Simulation summary

PBE+D3 run on SrCaSn2O6 (strontium calcium tin oxide) (Fm-3m), at 7.5 GPa finished: mean atomic volume = 13.1 A^3/atom
PBEsol run on Zn4S2SeTe (R3m) finished: mean atomic volume = 22.6 A^3/atom
PBEsol run on BaSrHfTiO6 (F-43m) finished: mean atomic volume = 13.1 A^3/atom
MACE-MPA-0 (machine-learned potential) run on Sr3Ru2SnO9 (strontium ruthenium tin oxide) (Cmmm), -0.75% (001) biaxial strain finished: mean atomic volume = 13.0 A^3/atom
GFN1-xTB (tight binding) run on Si2CGe (R3m) finished: mean atomic volume = 17.6 A^3/atom
PBEsol run on NaLaGe2O6 (I-42m) finished: mean atomic volume = 10.7 A^3/atom
PBEsol run on PtAl4 intermetallic (I4/m) finished: mean atomic volume = 15.1 A^3/atom
r2SCAN run on antiperovskite Cr3GaN (Pm-3m), -2.4% (001) biaxial strain finished: mean atomic volume = 10.6 A^3/atom